Relaxed structures from a DFT study of a Si vacancy near the interface of Si3N4 on Si(001)

They can include metastable forms and reference structures, such as a clean host or a free molecule. Learned potentials proposed many of the starting structures, and made any amorphous part.

A periodic cell (H36N144Si325), relaxed in HSE06:
505
Lattice="11.5491 11.5491 0 -11.5491 11.5491 0 0.5542 0.4135 28.1478" pbc="T T T"
Si -4.996 8.938 0.033
Si 6.557 8.938 0.034
N -4.675 15.077 0.046
N 6.867 15.082 0.048
N -0.133 5.003 0.117
N -5.008 10.625 0.125
N 6.544 10.625 0.123
N -0.131 16.553 0.112
H 0.099 5.976 0.268
H 0.1 17.526 0.262
N -7.5 15.491 0.473
N 4.042 15.498 0.468
N -7.397 11.761 0.575
N 4.152 11.767 0.575
Si -1.845 11.997 0.812
Si 9.708 11.995 0.809
Si -1.624 4.547 0.987
Si -1.837 8.471 0.967
Si -1.62 16.094 0.983
Si -1.831 20.015 0.965
Si 2.496 3.46 1.154
Si -9.003 11.515 1.246
Si 2.545 11.521 1.242
Si 2.49 15.015 1.151
Si -5.9 15.349 1.225
Si 5.64 15.354 1.225
Si 2.824 7.72 1.372
Si -5.913 11.402 1.418
Si 5.639 11.406 1.414
Si 2.822 19.271 1.374
Si -6.333 7.829 1.57
Si 5.22 7.83 1.572
Si -1.586 2.36 2.227
Si -1.586 13.911 2.23
Si 2.134 5.655 2.373
Si -1.776 6.386 2.382
Si 2.136 17.211 2.383
Si -1.77 17.929 2.381
Si -5.662 5.806 2.537
Si -1.922 10.2 2.495
Si 9.637 10.194 2.495
Si -5.655 17.352 2.53
Si -9.379 9.639 2.609
Si 2.166 9.643 2.599
Si -5.558 13.457 2.587
Si 5.984 13.463 2.586
Si -9.273 13.351 2.717
Si 2.269 13.357 2.713
Si 5.719 9.68 2.947
Si -5.839 9.672 2.954
Si 0.183 6.056 3.72
Si -3.515 13.703 3.743
Si 8.031 13.707 3.735
Si 0.186 17.599 3.727
Si 0.204 2.146 3.796
Si -3.67 6.055 3.794
Si 0.095 9.888 3.785
Si 0.201 13.699 3.803
Si -3.663 17.59 3.789
Si 0.101 21.423 3.791
Si 3.977 5.764 3.914
Si 3.977 17.33 3.933
Si -3.727 9.85 3.975
Si 7.83 9.842 3.97
Si -7.397 13.468 4.077
Si 4.141 13.483 4.075
Si 3.843 9.74 4.242
Si -7.71 9.723 4.263
Si -3.62 4.077 5.131
Si 0.182 4.106 5.123
Si -3.615 15.619 5.141
Si 0.179 15.653 5.139
Si 0.166 0.222 5.208
Si 0.158 7.934 5.162
Si 0.159 11.778 5.217
Si 7.894 11.816 5.239
Si 0.173 19.467 5.175
Si 3.952 7.701 5.338
Si -3.698 7.891 5.272
Si 7.864 7.876 5.26
Si -3.653 11.817 5.255
Si -7.489 15.464 5.329
Si 4.042 15.476 5.335
Si 3.954 19.249 5.397
Si -7.533 11.665 5.527
Si 3.997 11.678 5.52
Si -1.721 4.057 6.531
Si 2.066 4.026 6.574
Si 5.94 7.827 6.614
Si -1.746 7.872 6.588
Si 2.014 7.858 6.627
Si -1.74 11.736 6.635
Si 9.81 11.726 6.615
Si -5.514 15.566 6.597
Si -1.722 15.597 6.551
Si 2.053 15.575 6.602
Si 6.023 15.587 6.581
Si -1.733 19.395 6.587
Si -5.593 7.87 6.674
Si -9.536 11.742 6.707
Si -5.525 11.737 6.726
Si 6.012 11.737 6.698
Si 2.001 11.761 6.719
Si 2.002 19.364 6.684
Si -1.738 2.149 7.932
Si 2.039 2.147 8
Si -5.591 5.933 7.992
Si -1.746 5.95 7.953
Si 2.043 5.936 7.959
Si 5.985 9.75 7.976
Si -9.469 9.764 8.008
Si -1.736 9.784 7.999
Si 2.064 9.776 8.002
Si -5.55 13.686 8.035
Si -1.741 13.699 7.968
Si 2.018 13.707 8.035
Si 5.978 13.7 7.996
Si -5.579 17.472 7.985
Si -1.745 17.481 7.98
Si -1.733 21.315 7.97
Si -5.514 9.801 8.077
Si 1.995 17.436 8.054
Si 0.157 5.923 9.345
Si -3.667 5.966 9.338
Si 3.993 5.967 9.28
Si -7.51 9.784 9.341
Si 4.035 9.765 9.301
Si -7.542 13.704 9.311
Si 4.007 13.704 9.309
Si 7.909 13.71 9.333
Si 3.99 17.497 9.317
Si 0.136 2.138 9.362
Si 0.168 9.743 9.396
Si 7.891 9.747 9.351
Si -3.621 13.713 9.4
Si 0.117 13.681 9.422
Si -3.665 17.5 9.352
Si 0.174 21.274 9.378
Si -3.581 9.842 9.489
Si 0.08 17.378 9.476
Si -7.484 11.747 10.624
Si 4.07 11.72 10.581
Si 7.916 11.74 10.614
Si 11.739 11.713 10.645
Si -3.694 4.077 10.734
Si 0.14 4.052 10.749
Si 3.943 4.087 10.668
Si 4.017 7.846 10.702
Si 0.202 11.713 10.696
Si 3.948 15.609 10.706
Si 4.016 19.394 10.721
Si -3.66 7.843 10.77
Si 0.188 7.803 10.758
Si 7.867 7.832 10.754
Si -3.717 15.632 10.782
Si 0.164 19.338 10.777
Si -3.469 11.864 10.852
Si -0.024 15.473 10.966
Si 2.179 11.717 11.938
Si 5.977 11.777 11.928
Si -9.414 11.748 11.97
Si 9.818 11.664 11.981
Si -5.542 11.824 11.966
Si -5.715 15.674 12.028
Si -1.772 4.074 12.102
Si 2.08 4.078 12.1
Si -5.624 7.845 12.114
Si -1.731 7.797 12.121
Si 2.128 7.818 12.128
Si 5.914 7.84 12.107
Si 2.047 15.582 12.13
Si 5.879 15.64 12.056
Si -1.768 19.313 12.125
Si 2.115 19.36 12.136
Si -1.465 11.877 12.345
Si -2.045 15.413 12.446
Si 2.09 9.837 13.338
Si -5.545 9.893 13.279
Si 5.987 9.877 13.281
Si 2.119 13.585 13.345
Si 9.805 13.606 13.275
Si -5.632 13.748 13.321
Si 5.863 13.678 13.318
Si 2.083 21.393 13.335
Si 2.163 2.104 13.353
Si 9.8 9.746 13.368
Si -1.694 9.769 13.387
Si -1.745 5.925 13.601
Si 2.133 5.924 13.607
Si 5.864 5.933 13.571
Si -1.808 17.46 13.636
Si 2.114 17.455 13.608
Si 5.873 17.472 13.567
Si -3.46 13.892 14.192
Si -0.01 13.3 14.284
Si 7.842 13.582 14.534
Si 0.189 2.01 14.593
Si -7.485 10.027 14.559
Si 4.06 10.012 14.573
Si -3.65 9.804 14.667
Si 7.865 9.757 14.686
Si 0.167 21.304 14.719
Si 0.193 9.707 14.751
Si 3.995 13.725 14.797
Si -7.5 13.77 14.795
Si -3.738 5.863 14.916
Si 0.211 5.9 14.993
Si 0.178 17.408 14.977
Si -3.774 17.454 14.964
Si 4.014 5.931 15.12
Si 4.01 17.471 15.109
Si -3.598 11.936 15.684
Si 7.85 11.735 15.929
Si 0.091 15.164 15.899
Si -7.432 8.225 15.962
Si 4.117 8.22 15.982
Si 0.095 11.694 15.977
Si 11.655 11.712 16.018
Si -3.685 15.318 16.024
Si 0.176 3.772 16.098
Si -3.763 7.901 16.121
Si -7.522 11.843 16.1
Si 4.024 11.816 16.125
Si 7.866 15.304 16.079
Si 7.756 7.913 16.172
Si 0.283 19.486 16.239
Si 0.301 7.927 16.275
Si -7.556 15.372 16.574
Si 3.983 15.352 16.554
H -1.899 9.804 17.106
H 9.65 9.814 17.112
Si -1.86 12.232 17.225
Si -1.771 14.688 17.237
Si -1.75 3.151 17.28
Si -1.799 8.314 17.298
Si -5.447 11.79 17.254
Si 9.696 12.231 17.276
Si -1.802 19.871 17.303
Si -5.621 8.572 17.415
Si 2.35 8.671 17.395
Si 6.031 11.709 17.393
Si -9.54 11.79 17.394
Si 1.997 11.779 17.369
Si 2.35 20.231 17.376
Si 5.895 8.55 17.482
Si -5.374 14.781 17.608
Si 6.168 14.769 17.64
Si 1.818 3.309 17.732
Si 1.777 14.815 17.651
N -5.305 10.212 17.991
N -9.431 10.245 18.245
N 2.094 10.243 18.236
N 6.067 10.15 18.193
N -5.234 13.124 18.404
N 1.625 13.174 18.442
N 1.641 1.641 18.473
N 6.28 13.11 18.451
N 2.774 18.98 18.518
N 2.778 7.437 18.553
H -4.569 10.178 18.705
H 6.389 6.697 18.823
N 5.654 7.392 18.754
N -5.915 7.497 18.756
N -1.731 15.534 18.827
N -1.735 3.991 18.869
N 1.345 4.523 18.94
H 0.038 7.187 18.894
H 6.808 10.11 18.901
N -4.884 15.89 18.91
N 6.658 15.879 18.935
N 1.326 16.048 18.863
H 0.037 18.741 18.854
H -5.095 6.989 19.067
N 4.026 5.103 19.425
Si 4.182 6.837 19.414
N -0.412 9.886 19.418
Si -1.617 11.148 19.357
Si 9.946 11.154 19.39
N 4.032 16.658 19.399
Si 4.179 18.4 19.39
N -0.404 21.437 19.427
Si 1.361 7.334 19.536
Si 1.358 18.879 19.5
Si -1.716 8.711 19.606
Si -3.308 15.614 19.637
Si -1.714 20.267 19.61
Si -3.316 4.066 19.663
Si -0.212 15.785 19.718
Si -0.21 4.241 19.756
Si 1.247 10.149 19.777
Si 1.257 21.694 19.778
Si 0.801 1.363 20.039
Si 0.793 12.912 20.013
N -2.785 10.074 20.102
N 8.771 10.079 20.118
N -0.87 12.423 20.158
N 10.692 12.416 20.211
Si -5.121 13.244 20.178
Si 6.422 13.251 20.21
Si -6.164 15.853 20.162
Si 5.378 15.856 20.169
Si 2.475 16.428 20.203
Si 2.481 4.897 20.258
H -1.488 13.203 20.351
H 10.074 13.194 20.407
N 1.637 8.734 20.544
N 1.635 20.266 20.524
N -3.714 14.174 20.582
N 7.833 14.175 20.61
N 0.523 14.473 20.626
N 0.518 2.92 20.653
N -6.432 14.254 20.668
N 5.112 14.263 20.695
N 1.749 6.332 20.815
N -9.937 11.529 20.793
N 1.6 11.538 20.787
N 1.738 17.86 20.766
H -7.547 10.223 20.888
H 4.011 10.251 20.875
N -2.241 7.765 20.981
H -5.391 8.728 20.986
H 6.147 8.684 21.029
N -2.241 19.314 20.979
N -3.147 5.051 21.078
N -3.143 16.596 21.054
N 4.157 7.168 21.186
N -0.595 16.603 21.233
N 4.144 18.711 21.167
N -0.592 5.058 21.265
Si 2.581 7.722 21.528
N -5.542 12.124 21.481
N 6.001 12.123 21.5
Si 2.563 19.247 21.507
H -5.021 5.787 21.601
Si -3.18 9.227 21.59
Si 8.366 9.223 21.593
N -5.758 16.649 21.642
N 5.781 16.657 21.645
H -5.013 17.328 21.589
Si -1.943 6.151 21.681
N -4.906 9.242 21.718
N 6.64 9.24 21.724
Si -1.944 17.697 21.665
N 3.104 4.373 21.803
N 3.091 15.922 21.771
N -7.541 10.409 21.889
N 4.001 10.407 21.882
Si -0.29 3.48 22.039
Si -0.29 15.029 22.013
Si -3.231 15.136 21.963
Si 8.317 15.139 21.985
Si -6.648 13.35 22.135
Si 4.894 13.348 22.15
Si 4.296 5.695 22.201
Si -8.882 11.48 22.22
Si 2.659 11.48 22.216
Si 4.279 17.244 22.187
Si -5.829 10.59 22.28
Si 5.714 10.585 22.287
N -8.363 13.13 22.345
N 3.179 13.128 22.346
N -1.754 14.311 22.349
N -1.755 2.767 22.37
H 0.055 8.735 22.476
H 0.049 20.29 22.476
Si 2.515 3.108 22.826
H -0.521 11.559 22.809
H 11.024 11.574 22.81
Si 2.511 14.661 22.807
N -0.236 7.951 23.047
N -0.24 19.501 23.04
N 2.413 8.08 23.113
N 2.407 19.623 23.093
N 0.833 3.045 23.213
N -2.568 9.543 23.221
N 8.979 9.541 23.225
N 0.829 14.598 23.194
N -2.264 6.42 23.413
N -2.263 17.963 23.4
N -3.534 15.356 23.676
N 8.011 15.356 23.696
Si -1.727 8.084 23.822
N -9.452 10.846 23.79
N 2.095 10.847 23.792
N -0.656 11.527 23.816
N 10.893 11.529 23.818
N -6.101 13.576 23.804
N 5.444 13.574 23.813
Si -1.729 19.63 23.818
N 4.231 5.934 23.909
Si 1.112 7.426 23.938
N -3.316 12.494 23.861
N 8.231 12.493 23.867
Si -2.427 13.961 23.878
Si 9.119 13.96 23.896
N 4.221 17.486 23.897
Si 1.109 18.974 23.928
N -5.481 10.821 23.994
N 6.064 10.82 24
N 1.374 5.787 24.108
N 1.368 17.335 24.093
H 4.427 7.929 24.246
Si -2.316 11.079 24.183
Si 9.233 11.077 24.184
H 4.433 19.48 24.225
Si 2.665 9.258 24.306
Si 2.667 20.802 24.289
N 3.088 3.518 24.369
Si -4.952 12.428 24.442
Si 6.594 12.427 24.446
N 3.085 15.07 24.353
Si -3.152 5.322 24.475
H 0.618 5.274 24.55
H 0.611 16.822 24.534
Si -3.15 16.867 24.464
Si 2.842 5.191 24.747
N -7.25 8.832 24.673
N 4.297 8.832 24.689
Si 2.836 16.742 24.737
Si 0.452 2.749 24.839
Si 0.804 11.547 24.771
Si 0.454 14.303 24.822
Si 0.806 23.093 24.771
N -4.507 6.285 24.886
N -4.5 17.832 24.886
Si 5.499 5.628 25.016
N -1.254 14.075 25.043
Si 5.49 17.183 25.008
N -1.256 2.525 25.061
Si -7.078 14.33 25.063
Si 4.464 14.334 25.06
N 1.402 8.448 25.317
Si -5.989 9.769 25.275
Si 5.561 9.77 25.284
N 1.404 19.993 25.306
N 1.302 1.486 25.536
N -1.451 8.405 25.546
N 1.301 13.041 25.528
N -1.45 19.948 25.543
N -6.312 15.676 25.787
N 5.229 15.682 25.781
N 0.408 4.082 25.912
N -2.745 10.831 25.856
N 8.806 10.829 25.857
N 0.406 15.633 25.9
N -2.431 4.886 26.011
N -2.433 16.427 26.002
N 0.346 10.725 26.147
N 0.349 22.267 26.144
Si -1.236 3.725 26.249
N -4.971 12.546 26.187
N 6.578 12.549 26.19
Si -1.236 15.269 26.238
Si 0.114 20.592 26.248
N -4.567 8.83 26.28
N 6.984 8.829 26.284
Si 0.11 9.05 26.253
N -7.617 13.266 26.312
N 3.928 13.272 26.311
Si -4.782 7.064 26.438
Si 6.775 7.062 26.44
Si -2.732 9.22 26.353
Si 8.821 9.218 26.353
N 2.824 5.323 26.49
N -6.792 10.567 26.519
N 4.757 10.572 26.524
N 2.818 16.875 26.48
N 5.2 6.504 26.562
N 5.19 18.06 26.555
Si -9.233 13.258 26.945
Si 2.312 13.263 26.941
H -7.515 10.028 26.973
H 4.038 10.033 26.983
Si -3.552 11.927 27.038
Si 7.999 11.926 27.038
Si -6.507 12.168 27.002
Si 5.041 12.175 27.002
Si 4.45 5.048 27.071
Si 4.443 16.603 27.064
Si 1.429 4.562 27.17
Si 1.426 16.113 27.16
H -1.303 3.24 27.629
H -1.3 14.782 27.617
Si -2.964 5.081 27.681
N -3.766 6.578 27.691
Si -2.959 16.625 27.675
N -3.755 18.124 27.689
Si 0.444 11.079 27.826
Si 0.447 22.622 27.824
N 2.078 3.173 27.947
N -2.521 12.859 27.913
N 9.03 12.858 27.914
N 2.074 14.728 27.942
N 0.042 9.258 28.02
N -9.515 11.88 28.005
N 2.032 11.887 28.002
N 0.047 20.8 28.016
H -3.172 7.311 28.066
H 2.995 8.311 28.09
N -2.713 8.992 28.061
N 8.841 8.991 28.062
H -3.783 14.523 28.142
H 7.757 14.528 28.144
H -3.162 18.856 28.067
H 2.988 19.865 28.094
